Simulation summary

r²SCAN+rVV10 run on Rb₂NpI₂Cl₄ (C2/m, monoclinic) finished: magnetic moment per atom = 0.0 μB per atom
r²SCAN+rVV10 run on Rb₂CuHgCl₆ (I4/mmm, tetragonal) finished: magnetic moment per atom = 0.0 μB per atom
r2SCAN run on Y₅Sc₄Ga₄ (I4/m, tetragonal) finished: magnetic moment per atom = 0.0 μB per atom
r²SCAN+U+rVV10 run on TlAgCo₂Br₆ (C2/c, monoclinic) finished: magnetic moment per atom = 0.0 μB per atom